DFT results

Q: What does r2SCAN with HSE06 band edges give for a nitrogen interstitial defect in 4H-SiC (remark: a lower state may be missing)?
A: The E_ZPL (electron capture, initial charge +1) is 2.14 eV, the relaxation energy E_rel (electron capture, initial charge +1) is 0.44 eV, the avg. phonon energy (e⁻ capture at q = +1) is 114 meV, the lower bound on the Huang–Rhys factor S for electron capture in charge state +1 is 3.9, the classical energy barrier to non-radiative electron capture by the defect in charge state +1 is 1.63 eV and the emission linewidth at 300 K for electron capture by the +1 charge state is 0.54 eV.

Task: estimate the hybrid DFT (HSE06) result for interstitial K in rutile TiO2 (P42/mnm) (remark: a lower state may be missing; this method missed its lab check on levels).
Answer: ZPL (h⁺ capture at q = 0) 3.15 eV, relaxation energy E_rel (hole capture, initial charge 0) 0.87 eV, mean phonon energy of the q → q + 1 hole-capture transition with q = 0 80 meV, lower-bound estimate of the Huang–Rhys parameter S for hole trapping in charge state 0 10.9, classical barrier for nonradiative hole capture in charge state 0 1.48 eV and emission peak energy for radiative hole capture in charge state 0 2.27 eV

Task: estimate the r2SCAN with HSE06 band edges result for S on O's site in β-Ga2O3 (C2/m) (on the 4i site with 3 Ga neighbours at a mean 1.91 Å).
Answer: E_ZPL (electron capture, initial charge +2) 2.48 eV, relaxation energy E_rel (electron capture, initial charge +2) 2.39 eV, avg. phonon energy (e⁻ capture at q = +2) 34 meV, lower bound on the Huang–Rhys factor S for electron capture in charge state +2 70.3 and classical energy barrier to non-radiative electron capture by the defect in charge state +2 0.00 eV

Task: estimate the hybrid DFT (HSE06) result for a copper-on-titanium substitution in O6 Pb2 Ti1 Zr1 (R3m) (remark: this method missed its lab check on levels).
Answer: ZPL (h⁺ capture at q = -3) 2.59 eV, relaxation energy E_rel (hole capture, initial charge -3) 1.58 eV, mean phonon energy of the q → q + 1 hole-capture transition with q = -3 34 meV, classical barrier for nonradiative hole capture in charge state -3 0.16 eV, emission peak energy for radiative hole capture in charge state -3 1.01 eV and PL band width W(300 K) for hole capture by the -3 state 0.72 eV

Q: What does r2SCAN+rVV10 with HSE06 band edges give for a barium-on-tungsten substitution in 2H-WSe2?
A: The ZPL (h⁺ capture at q = -2) is 1.01 eV, the relaxation energy E_rel (hole capture, initial charge -2) is 0.05 eV and the PL band width W(300 K) for hole capture by the -2 state is 0.11 eV.

Task: estimate the hybrid DFT (HSE06) result for Ag on Cd's site in wurtzite CdS (P63mc) (remark: a lower state may be missing).
Answer: E_ZPL (electron capture, initial charge 0) 1.66 eV, relaxation energy E_rel (electron capture, initial charge 0) 0.27 eV, avg. phonon energy (e⁻ capture at q = 0) 30 meV, lower bound on the Huang–Rhys factor S for electron capture in charge state 0 8.9, classical energy barrier to non-radiative electron capture by the defect in charge state 0 1.80 eV and photoluminescence peak energy for radiative recombination of a conduction-band electron with the defect in charge state 0 1.39 eV

Q: What does r2SCAN with HSE06 band edges + a polaron self-interaction correction give for K on Y's site in cubic Y2O3 (Ia-3) (on the 8a site with 6 O neighbours at a mean 2.28 Å)?
A: The E_ZPL (electron capture, initial charge -1) is 4.15 eV, the relaxation energy E_rel (electron capture, initial charge -1) is 1.12 eV, the avg. phonon energy (e⁻ capture at q = -1) is 49 meV, the lower bound on the Huang–Rhys factor S for electron capture in charge state -1 is 22.7, the classical energy barrier to non-radiative electron capture by the defect in charge state -1 is 2.06 eV and the emission linewidth at 300 K for electron capture by the -1 charge state is 0.64 eV.

Task: estimate the r2SCAN with HSE06 band edges result for a silver-on-zirconium substitution in t-ZrO2.
Answer: E_ZPL (electron capture, initial charge -2) 3.07 eV, relaxation energy E_rel (electron capture, initial charge -2) 1.14 eV, avg. phonon energy (e⁻ capture at q = -2) 53 meV, lower bound on the Huang–Rhys factor S for electron capture in charge state -2 21.4, classical energy barrier to non-radiative electron capture by the defect in charge state -2 0.81 eV and emission linewidth at 300 K for electron capture by the -2 charge state 0.66 eV

Q: What does hybrid DFT (HSE06) give for a bromine-on-arsenic substitution in cubic AlAs (remark: a charge may not be stable)?
A: The ZPL (h⁺ capture at q = +1) is 1.63 eV, the relaxation energy E_rel (hole capture, initial charge +1) is 0.48 eV, the mean phonon energy of the q → q + 1 hole-capture transition with q = +1 is 26 meV, the lower-bound estimate of the Huang–Rhys parameter S for hole trapping in charge state +1 is 18.8, the classical barrier for nonradiative hole capture in charge state +1 is 0.68 eV and the emission peak energy for radiative hole capture in charge state +1 is 1.15 eV.

Q: What does DD-RSH-CAM give for a hafnium-on-tungsten substitution in tungstenite (WS2) (P63/mmc)?
A: The E_ZPL (electron capture, initial charge -1) is 0.83 eV, the relaxation energy E_rel (electron capture, initial charge -1) is 0.01 eV, the photoluminescence peak energy for radiative recombination of a conduction-band electron with the defect in charge state -1 is 0.81 eV and the emission linewidth at 300 K for electron capture by the -1 charge state is 0.06 eV.

Task: estimate the DD-RSH-CAM result for an antimony-on-gallium substitution in CuAu-I Ga0.5Al0.5As (ordered alloy).
Answer: E_ZPL (electron capture, initial charge +2) 1.12 eV, relaxation energy E_rel (electron capture, initial charge +2) 0.23 eV, avg. phonon energy (e⁻ capture at q = +2) 28 meV, lower bound on the Huang–Rhys factor S for electron capture in charge state +2 8.1, classical energy barrier to non-radiative electron capture by the defect in charge state +2 0.87 eV and photoluminescence peak energy for radiative recombination of a conduction-band electron with the defect in charge state +2 0.89 eV

Q: What does DD-RSH-CAM give for a tungsten interstitial defect in ordered Hf0.5Zr0.5O2 (P-1) (ordered alloy) (remark: a lower state may be missing; this method missed its lab check on levels)?
A: The E_ZPL (electron capture, initial charge +4) is 3.48 eV, the relaxation energy E_rel (electron capture, initial charge +4) is 0.97 eV, the avg. phonon energy (e⁻ capture at q = +4) is 68 meV, the lower bound on the Huang–Rhys factor S for electron capture in charge state +4 is 14.1, the classical energy barrier to non-radiative electron capture by the defect in charge state +4 is 1.63 eV and the photoluminescence peak energy for radiative recombination of a conduction-band electron with the defect in charge state +4 is 2.51 eV.